crystal; symmetry; method; density of states N(E) averaged over approximately E_F ± 0.2 eV [states/eV per atom]
VCoTe₄; Cmmm; PBE; 0.956